oxygen on Rh(111), after 30 L of O2 at 300 K; the mean of r²SCAN and BEEF-vdW; adsorption energy of the last O atoms -1.39 eV; mean O adsorption energy -1.84 eV
intergranular boundary parallel to (10-12) in Ru; LDA (CP2K, unrelaxed, minimal basis); specific resistance 0.3685 fΩ m²
Si migration along Ge–O–Si²⁺ at the Si(001)/SiO2 interface under +8.0% strain (Ge substituting for another Si²⁺, model A, crossing 10, ∠Si–O–Si = 139°); PET-MAD (a learned potential); energy change in the hop 0.868 eV; migration barrier 1.99 eV
Tl diffusion via the O–Si⁴⁺–O path at the SiO2/Si(001) interface (model A, around site 8, ∠Si–O–Si = 134° and 125°); PET-MAD (a learned potential); energy change in the hop 0.0275 eV; migration barrier 2.99 eV
substitutional sulfur impurity at the amorphous-Ti0.50Si0.50-on-Si contact (sample 26, atomic plane 2, Si site 2, first shell of 1 Ti and 4 Si); HSE06 + SOC; segregation energy from the bulk -1.73 eV; shift of the electron barrier -0.132 eV
Al migration along O-Si⁴⁺-O in a-SiO2 under -2.5% strain (model A, around site 79, Si-O-Si angles 137° and 138°); r²SCAN (VASP, on a learned potential's structure); energy change in the hop 0.406 eV; migration barrier 1.59 eV
Ru (11-21) grain boundary with C at interstitial site 1; r2SCAN; segregation energy per defect -0.621 eV; boundary energy 0.545 J/m²; excess volume 0.347 Å; specific resistance 0.6593 fΩ m²
Ge hop via O-Si⁴⁺-O (Si(001)/SiO2 interface, model A, around site 18, ∠Si-O-Si 144°/154°, strain +0.7%); HSE06; formation energy relative to the atom in crystalline Si 2.83 eV; migration barrier 1.52 eV
C migration along O-Si⁴⁺-O at the Si(001)/SiO2 interface under +4.0% strain (model B, around site 12, Si-O-Si angles 138° and 133°); PET-MAD (a learned potential); formation energy relative to the atom in crystalline Si 4.89 eV; energy change in the hop -0.755 eV
H-doped W Σ3(112) grain boundary (interstitial site 1); PET-MAD (a learned potential); segregation energy per defect -0.593 eV; boundary energy -0.0416 J/m²; excess volume 0.180 Å
Mo Σ11(113) GB + O (interstitial, site 1); PET-MAD (a learned potential); segregation energy per defect -2.02 eV; boundary energy 0.788 J/m²; excess volume 0.303 Å
In for Si in plane 4 (site 1, with 4 Si as neighbours) at a contact of amorphous Co0.50Si0.50 on Si, sample 1; a tunnelling model on r²SCAN (our DFT code, on VASP's structure, spin orbit: False); log10 of the contact resistivity in Ω cm² -9.22
substitutional As on Si site 1 of plane 1, with 4 Si nearest neighbors, in sample 2 of an amorphous Ti0.33Si0.67 contact to Si; a tunnelling model on r²SCAN (our DFT code, unrelaxed); log10 of the contact resistivity in Ω cm² -9.31
C at void site 1 (no neighbors) in the film of an a-Ti0.33Si0.67/Si contact (sample 4); PET-MAD (a learned potential, unrelaxed); segregation energy from the bulk 2.28 eV
Si hopping along C(for Si²⁺)-O-Hf(for Si⁴⁺) at a Si(110)/SiO2 interface, model D (across 18: Si-O-Si 140°); PET-MAD (a learned potential); formation energy relative to the atom in crystalline Si 1.65 eV; energy change in the hop 0.432 eV
Si hopping along O-Si⁴⁺-O at a thick Si(001)/SiO2 interface, model A (around 18: Si-O-Si 136° and 129°) at +0.7% strain; HSE06; formation energy relative to the atom in crystalline Si 4.11 eV; energy change in the hop 0.818 eV; migration barrier 1.14 eV
O hopping along Si²⁺-O-Si³⁺ at a Si(001)/SiO2 interface, model B (across 24: Si-O-Si 152°) at +7.5% strain; PET-MAD (a learned potential); energy change in the hop 0.000 eV; migration barrier 0 eV
oxygen on the (110) face of vanadium subjected to +2% strain; PET-MAD (a learned potential); O adsorption energy at 1/4 ML -6.43 eV; O adsorption energy from 1/4 to 1/2 ML -5.83 eV; O adsorption energy from 1/2 to 1 ML -4.92 eV; upright O vibration at 1/4 ML 524 cm⁻¹
Se_Si impurity at film site 3 in wide sample 8 of the Si/a-Ti0.50Si0.50 interface (local coordination 6 Ti + 1 Si); r2SCAN; volume added by the dopant 2.29 Å³; energy left once the dopant is taken out 0.00016 eV; volume change left once the dopant is taken out, in size 0.31 Å³
Si hopping along CH2(for O)-Si⁴⁺-S(for O) at a Si(001)/SiO2 interface, model A (around 19: Si-O-Si 144° and 155°); PET-MAD (a learned potential); formation energy relative to the atom in crystalline Si 2.97 eV; energy change in the hop 0.478 eV
a Σ9(114) grain boundary in Cu with Si in hole 1 and Si in hole 2; PET-MAD (a learned potential); segregation energy per defect 0.148 eV; boundary energy 0.861 J/m²; excess volume 1.02 Å
S-doped Cu Σ13(510) GB (S_Cu at the open site + vacancy at the tight site); PET-MAD (a learned potential); segregation energy per defect -0.768 eV; boundary energy 0.757 J/m²; excess volume 0.858 Å
the insertion of SiHCl into H3Si-OH; OrbMol (a learned potential, on PBE0 structures); binding energy of the complex 57.75 kJ/mol; insertion barrier -8.65 kJ/mol; reaction energy -189.62 kJ/mol
Ir Σ11(113) with Si_Ir at the tight GB site; r2SCAN; segregation energy per defect -0.331 eV; boundary energy 0.165 J/m²; excess volume 1.20 Å; specific resistance 1.049 fΩ m²
substitutional Ga on Si site 1 of plane 4, with 4 Si nearest neighbors, in sample 2 of an amorphous Co0.50Si0.50 contact to Si; r²SCAN (our DFT code, unrelaxed); segregation energy from the bulk -0.0341 eV; shift of the electron barrier 0.384 eV
substitutional B on Si site 4 of plane 5, with 4 Si nearest neighbors, in sample 1 of an amorphous Ti0.50Si0.50 contact to Si; PET-MAD (a learned potential, unrelaxed); segregation energy from the bulk -0.0304 eV
In for Si in plane 1 (site 1, with 4 Si as neighbours) at a contact of amorphous Ti0.50Si0.50 on Si, wide sample 7; a tunnelling model on r²SCAN (VASP, unrelaxed, spin orbit: False); log10 of the contact resistivity in Ω cm² -9.02
adsorbed oxygen on a single-layer Al skin on Ti(0001) (slab strained by -4.5%); PET-MAD (a learned potential); O adsorption energy at 1/4 ML -5.32 eV; O adsorption energy from 1/4 to 1/2 ML -5.44 eV; O adsorption energy from 1/2 to 1 ML -6.09 eV; upright O vibration at 1/4 ML 385 cm⁻¹
B hopping along Si³⁺-O-Si³⁺ at a thick rough Si(001)/SiO2 interface, model C (across 24: Si-O-Si 147°) with charge +1; PET-MAD (a learned potential); energy change in the hop 0.693 eV; migration barrier 2.77 eV
P-segregated Σ13(510) tungsten grain boundary (interstitial position 1); r²SCAN (our DFT code, on a learned potential's structure, mesh ang: 32); segregation energy per defect -3.27 eV
substitutional Al on Si site 4 of plane 4, with 4 Si nearest neighbors, in sample 9 of an amorphous Ti0.50Si0.50 contact to Si; r²SCAN (VASP, relaxed); segregation energy from the bulk -0.924 eV; shift of the electron barrier 0.583 eV; volume added by the dopant 1.48 Å³
Si⁰–Si²⁺–O hop of one lead atom at a rough Si(001)–SiO2 boundary (no. 9, with Si–Si = 2.34 Å and Si–O–Si = 133°); PET-MAD (a learned potential); formation energy relative to the atom in crystalline Si 3.58 eV; energy change in the hop 0.302 eV